{"formula": "amorphous InGaZnO4 of low density (5.53 g/cm³)", "case": "Ga atom (bonded to 4 O at 1.84 to 1.87 Å), defect-free, quenched sample 8", "xc": "HSE06 on r2SCAN geometries", "remark": "such values missed their lab check; a learned potential made the glass", "⁷¹Ga quadrupolar coupling constant C_Q [MHz]": 11.8}